Simulation summary

[HSE06] Sr3TeS6 (C2/m): ⟨d⟩ from the Te site to its 6 NNs = 2.451 Å
[r²SCAN] Ca5Te4Se (C2/m): ⟨d⟩ from the Te site to its 6 NNs = 3.177 Å
[PBEsol] LiNaBi2Te4 (P2/m): ⟨d⟩ from the Te site to its 6 NNs = 3.120 Å
[r²SCAN] Ba4PtTeI2 (P2/m): ⟨d⟩ from the Te site to its 6 NNs = 3.441 Å